Calculated properties

GaBAsSb (P3m1); RPBE; N(E) within ~0.2 eV of EF 0.405 states/eV per atom; average Fermi velocity 8.415 10⁵ m/s
CuAl₃ (C2/m), +1.2% uniaxial strain along [100]; DFT-LDA; N(E) within ~0.2 eV of EF 0.352 states/eV per atom
TaWSe₄, 2D form; DFT (PBEsol); N(E) within ~0.2 eV of EF 0.556 states/eV per atom
SnMoS2Se2 (P3m1), +0.8% biaxial strain in the (0001) plane; PBE+D3(BJ); N(E) within ~0.2 eV of EF 0.234 states/eV per atom; total energy per atom referenced to zero strain 1.390 meV/atom; average in-plane stress (tensile positive) 1.264 GPa
CoNi4Cu5 (P-6m2), at 20 GPa; DFT (PBE); N(E) within ~0.2 eV of EF 0.825 states/eV per atom; spin polarisation in the vicinity of the Fermi level -23.73 %; largest on-site spin moment 1.474 Bohr magnetons
Ag₄SrCS (P6̄m2); DFT (PBEsol); N(E) within ~0.2 eV of EF 0.234 states/eV per atom
SrAu₄CTe (R3m); DFT (PBE); N(E) within ~0.2 eV of EF 0.645 states/eV per atom
VWO₅ (I4mm), at 7.5 GPa; DFT (PBE); N(E) within ~0.2 eV of EF 0.297 states/eV per atom